Computed values

## 4H-SiC in P63mc, interstitial Ag, net spin 0 μB at charge +1 and 1 μB at charge 0
DD-r2SCAN results
remark: one charge is never the lowest (negative U); such values missed their lab check
reorganization energy in charge state +1, from the optimized geometry of charge state 0: 0.92 eV